{"compound": "CrB-type scandium monosilicide", "system": "+3% equibiaxial strain in (100), other strain components zero", "method": "DFT (PBEsol)", "average DOS within approximately ±0.2 eV of the Fermi level [states/eV per atom]": 0.578, "average Fermi velocity [10⁵ m/s]": 4.006, "strain energy E_s [meV/atom]": 24.93, "average in-plane stress (σ_xx + σ_yy)/2 (tensile > 0) [GPa]": 6.928}
{"compound": "FePt3Co8", "space_group": "P2/m", "method": "DFT (PBEsol)", "average DOS within approximately ±0.4 eV of the Fermi level [states/eV per atom]": 1.135, "spin polarization ratio near the Fermi energy [%]": -54.08, "maximum site-projected spin moment [Bohr magnetons]": 2.722}